hexagonal ordered W0.5Mo0.5Te2 in P-6m2 was studied in PBE (remark: doubtful), where its directionally averaged hole effective mass (harmonic mean) equals 0.540 m₀.
Within PBE, monoclinic mercury zinc gallium phosphide HgZnGaP2 in P2/m (at the lattice parameters of HgZnGaAs2) is found to have an average DOS within approximately ±0.2 eV of the Fermi level of 0.388 states/eV per atom.
A sheet of Ga2Te2S (on the lattice of In2Te2S) was studied in r2SCAN, where its work function φ equals 5.65 eV.
InCu7O4 in C2/m (+0.75% biaxial strain in the (001) plane) was studied in PBEsol (remark: without LO-TO splitting), where its highest phonon wavenumber at q = 0 (without LO–TO splitting) equals 651 cm-1.